Calculated properties

When an O atom (neighbours Ga at 1.84 Å (which has 4 O), Zn at 1.93 Å (4 O), Zn at 2.05 Å (4 O); 2.95 Å from the defect) at an O vacancy (charge 0; the missing O was bonded to 1 Ga and 3 Zn; nearest metals Zn at 1.7 Å, Zn at 1.8 Å, Ga at 1.8 Å, Zn at 2.6 Å and In at 3.4 Å) in InGaZnO4 (amorphous) is calculated with LAK with a full core hole on r2SCAN geometries (remark: such values missed their lab check; a learned potential made the glass), the O K-edge onset energy relative to that of the same atom in the defect-free cell is -0.13 eV and the O K-edge XAS centroid shift vs. the same atom in the defect-free structure is 0.05 eV.